[DFT-PBE] SiPb (space group #186): mass per unit volume = 6.360 g/cc, nearest-neighbor distance averaged over all atoms = 2.708 Å, lattice parameter a = 4.419 Å, c = 7.264 Å, avg. NN distance at the Pb site (4 neighbors) = 2.712 Å